Simulation summary

FeIr4ZnGa2 in P4/mmm by GGA-PBEsol (remark: doubtful) → MAE (positive for easy axis) -0.162 meV per atom, volumetric magnetocrystalline anisotropy Kmc (positive for easy axis, negative for easy plane) -1.929 MJ/m³
FeCo2Ir2ZnGa2 in #123, 2 + 2 superlattice by GGA-PBEsol (remark: doubtful) → MAE (positive for easy axis) -0.206 meV per atom, volumetric magnetocrystalline anisotropy Kmc (positive for easy axis, negative for easy plane) -2.659 MJ/m³
MnCoGe in #194 by GGA-PBEsol (remark: doubtful) → MAE (positive for easy axis) -0.023 meV per atom
CrHfCN in #51, 2 + 2 superlattice by LDA (remark: doubtful) → MAE (positive for easy axis) 0.000 meV per atom, volumetric magnetocrystalline anisotropy Kmc (positive for easy axis, negative for easy plane) -0.007 MJ/m³, orbital moment of the most magnetic element -0.010 μ_B
1T-chromium ditelluride by rVV10 (remark: doubtful) → MAE (positive for easy axis) -0.357 meV per atom
Ta2WFe in #123 by GGA-PBEsol (remark: doubtful) → MAE (positive for easy axis) 0.239 meV per atom
Co3Pt in I4/mmm by GGA-PBEsol (remark: doubtful) → MAE (positive for easy axis) -0.241 meV per atom, volumetric magnetocrystalline anisotropy Kmc (positive for easy axis, negative for easy plane) -3.306 MJ/m³ [experiment: Co3Pt (hcp, P63/mmc): magnetic anisotropy constant 2 MJ/m³ (uniaxial Ku, rounded to one digit)]
CrFeIr6 in #123, 1 + 1 superlattice by optPBE-vdW (remark: doubtful) → MAE (positive for easy axis) -0.203 meV per atom, volumetric magnetocrystalline anisotropy Kmc (positive for easy axis, negative for easy plane) -2.309 MJ/m³